CrVSe2Cl2 (space group Pmm2), start: HSE06 / spin-polarised G0W0 from HSE06 (with r²SCAN+U's spin-orbit coupling added) / QP band gap E_g (G0W0/HSE06, with SOC) 1.18 eV / energy separation between spin-up and spin-down conduction band minima from one-shot GW on HSE06 with spin-orbit interaction 0.94 eV / onset of unoccupied d states measured from E_C (G0W0+SOC, HSE06 starting point) 0.00 eV
intermetallic Sc3Ni2Zn3 (space group P-62m) / r2SCAN / bulk modulus B 95 GPa